Simulation summary

- ordered W0.5Mo0.5Te2 [P-6m2], biaxially strained by +0.8% in the (0001) plane: GW (G₀W₀@PBE) computed minimum direct band gap 1.192 eV
- TiWO4 [Cmmm], uniaxial strain ε = +2.25% along [001]: DFT (LDA) total DOS at the Fermi energy 0.570 states/eV per atom, E_strained − E_unstrained 4.843 meV/atom, uniaxial stress σ (positive in tension) 6.558 GPa
- ZrGeN2 [P4/mmm]: MACE-MPA-0 (machine-learned potential) E_f -0.5 eV/atom
- NbInSn2O6 [Amm2]: DFT-PBE hole conductivity effective mass (directional harmonic mean) 0.658 m0
- anti-K2NiF4-type Ba4As2O, biaxially strained by +1.6% in the (100) plane: PBEsol+D3 volume 32 Å3/atom
- VNb2TaO10 [Pm]: DFT (LDA) hole conductivity effective mass (directional harmonic mean) 2.248 m0
- Mg2Zn2SeTe3 [Fmm2], -1.5% uniaxial strain along [100]: DFT (r2SCAN) E_strained − E_unstrained 1.179 meV/atom, uniaxial stress σ (positive in tension) -0.849 GPa
- SnTaSe4, ultrathin sheet: DFT-PBEsol lattice parameter along the a axis 3.614 angstrom, unit cell dimension b 6.717 angstrom, mean distance to the closest neighbouring atom 2.607 angstrom, geometric thickness (center to center of the outermost atoms) 3.123 angstrom